Calculated properties

r2SCAN on HSE06 geometries predicts that a Nb-on-Hf substitution adjacent to a vacancy on the O sublattice (NbHf–VO) in monoclinic hafnium oxide (P21/c, No. 14) (charge -1, spin 1, on the O site with 4 Hf at a mean 2.20 Å, about C1 symmetry, nucleus: Nb with 6 O at 2.12 to 2.26 Å, part of the defect and with the most spin) (remark: transition-metal guests' couplings missed their lab check; much of the isotropic part may be the PAW potential's error; the PAW potential put a test molecule's isotropic part far off; the orbital term is left out, and may be large; in a test radical the isotropic part was over 25% off the all-electron value) has an isotropic ⁹³Nb hyperfine coupling a of -160 MHz.